Fe3GaB (space group Pm-3m), AFM, alternating (111) planes | PW91 | net magnetic moment: 0.00 μB/atom